unimolecular decomposition of the free CoClBr cation to Cl + CoBr⁺
functional: ωB97M-V//ωB97X-D3(BJ)
remark: not checked against measurements
ΔE_diss(0 K): 2.13 eV

gas-phase dissociation Y(OMe)⁺ → Y + OCH3⁺ (rearranged)
functional: ωB97M-V//ωB97X-D3(BJ)
remark: not checked against measurements; an atom's spin-orbit lowering may be too small
ΔE_diss(0 K): 6.19 eV

MoH2⁺(g) dissociating from its rearranged geometry to MoH(g) and H⁺(g)
functional: ωB97M-V//ωB97X-D3(BJ)
remark: not checked against measurements
ΔE_diss(0 K): 8.90 eV

the gas-phase dissociation SiMe3(iBu)⁺ → SiMe2(iBu) + CH3⁺
functional: ωB97M-V//ωB97X-D3(BJ)
remark: not checked against measurements
ΔE_diss(0 K): 5.00 eV

F⁻ formation from gas-phase CF3CO⁻ by neutral loss of CF2CO, parent molecule: trifluoroacetyl radical
functional: ωB97M-V//ωB97X-D3(BJ)
remark: not checked against measurements
ΔE_diss(0 K): 2.10 eV

gas-phase dissociation MoCl2(NCMe)2⁺ → MoCl2(NCMe) + MeCN⁺, NCMe: acetonitrile
functional: ωB97M-V//ωB97X-D3(BJ)
remark: not checked against measurements
ΔE_diss(0 K): 6.44 eV

formation of the Cl⁺ fragment ion from gaseous AuCl(C2H4)⁺ by neutral loss of Au(C2H4)
functional: ωB97M-V//ωB97X-D3(BJ)
remark: not checked against measurements
ΔE_diss(0 K): 7.85 eV

the gas-phase dissociation ReO⁺ → Re + O⁺
functional: ωB97M-V//ωB97X-D3(BJ)
remark: not checked against measurements; a ground state's spin is unsure
ΔE_diss(0 K): 10.21 eV